Computed values

With r2SCAN+rVV10, we obtain for HP-Bi₂O₃ (P31c) a G of 38 GPa and a Young's modulus of 91 GPa. When Bi2O3 (β (tetragonal)) is measured, the Young's modulus is 90 GPa (490 nm film on fused quartz, (021) oriented, nanoindentation).